First-principles data

According to r²SCAN+U, K₂MoTeF₅ [P1̄, #2] has a ΔH_f of -2.56 eV/atom.
At the PBE level, Cs₃BiTe₃ [R3c, #161] shows a ΔH_f of -0.82 eV/atom.
According to r2SCAN, BeAlON [Pca2₁, #29] has a ΔH_f of -2.20 eV/atom.
At the r²SCAN+rVV10 level, C₅H₂NCl₅ [P1, #1] shows a ΔH_f of -0.10 eV/atom.
At the r2SCAN level, Li₆MgPb₂ [P3m1, #156] (spin-unpolarized) shows a ΔH_f of -0.36 eV/atom.
At the r²SCAN+U level, K13Fe4O17 [P-1] shows a ΔH_f of -1.49 eV/atom.
According to r2SCAN, BaSrHg₂O₄ [Pnnm, #58] has a ΔH_f of -1.80 eV/atom.
At the r²SCAN+U level, Fe₃TiO₆ [P1, #1] shows a ΔH_f of -2.10 eV/atom.
According to r2SCAN, LaMnGa₃ [I4̄m2, #119] has a ΔH_f of -0.58 eV/atom.
At the r²SCAN+U level, NaCo₃O₆·2H₂O [C2/m, #12] shows a ΔH_f of -1.09 eV/atom.
According to r²SCAN+rVV10, Cs3ZnBr5 [I4/mcm] has a ΔH_f of -1.77 eV/atom.
According to r²SCAN+rVV10, KMo₃Se₃ [P6₃/m, #176] has a ΔH_f of -0.83 eV/atom.
At the r²SCAN+D4 level, NH₄HPBr₃ [P1̄, #2] shows a ΔH_f of -0.45 eV/atom.
According to r2SCAN, Si₃O₅(OH)₂ [C2, #5] has a ΔH_f of -2.50 eV/atom.
According to r2SCAN, La₁₂Co₆In [Im3̄, #204] has a ΔH_f of -0.08 eV/atom.
According to r²SCAN+rVV10, AuScO2 [R-3m] has a ΔH_f of -2.46 eV/atom.